Calculated properties

r2SCAN+rVV10 predicts that Co2B2O3Se3 in P1 has an average volume per atom of 14 Å^3/atom.